DFT results

Formula; Space group; Functional; Formation energy from the elements [eV per atom]
Ru3Pt2; P63/mmc; r²SCAN; 0.0